* Zn3(HPO4)(SeO3)2·H2O (space group P-1): r2SCAN ΔE(VB1–VB2) 0.09 eV
* Tl2ReOCl5 (space group #107): r2SCAN+rVV10 ΔE(VB1–VB2) 1.56 eV
* Na2LiPaSe4 (space group P2/m): r2SCAN+rVV10 ΔE(VB1–VB2) 0.17 eV
* 14H-SiC: r2SCAN ΔE(VB1–VB2) 0.00 eV
* FrK2Ga9 (space group I-4m2): r2SCAN ΔE(VB1–VB2) 0.32 eV
* C16H6F4N4 (space group #14): r2SCAN+rVV10 ΔE(VB1–VB2) 0.00 eV
* AgPdAuO4 (space group Imma): r2SCAN ΔE(VB1–VB2) 0.14 eV
* Sr2CeN2Cl2 (space group I4/mmm): r2SCAN ΔE(VB1–VB2) 0.00 eV